Calculated properties

transition-state theory on HSE06-D3(BJ)//r2SCAN+rVV10 predicts that the reaction O-H* + GaMe3 → O-GaMe2* + CH4 (GaMe3 = trimethylgallium) at a full inhibitor layer of aniline (bound by aniline + OH* → C6H6N* + H2O; 4.2 per nm²) on non-crystalline HfO₂ with 6.7 surface OH groups per square nanometer (1.19 nm² surface unit cell, gas-phase pressure of 10 Pa) (remark: not checked against measurements; one patch of a glass that a learned potential made; with estimated vibrations) has a Arrhenius activation energy of the reaction from the adsorbed state (250 °C) of 1.34 eV, a log10 of the rate constant of the reaction from the adsorbed state in s⁻¹ (250 °C) of -4.9, a log10 of the reverse rate constant in s⁻¹ (250 °C) of -9.6, a Arrhenius activation energy of desorption of the gaseous product (250 °C) of 0.04 eV, a log10 of the rate constant of desorption of the gaseous product in s⁻¹ (250 °C) of 12.2 and a log10 of the reaction probability per collision (250 °C) of -16.4.